Calculated properties

triclinic SrCaNi(PO4)2 (P-1) by r2SCAN+U => magnetic moment per atom 0.00 μB per atom
orthorhombic CeTe3 (cerium tritelluride) (Cmcm) by r2SCAN+rVV10 => magnetic moment per atom 0.20 μB per atom
trigonal MgPtPuO6 (P-31c) by DFT (r2SCAN) => magnetic moment per atom 0.00 μB per atom
RbCrUO6 (P21/c) by r2SCAN+U => magnetic moment per atom 0.00 μB per atom